DFT results

the RPA on a reaction (on r2SCAN's orbitals) gives niobium gallium carbide MAX phase (reaction: uptake_O2) an exothermicity of O$_{2}$ uptake (RPA) of 7.23 eV per molecule.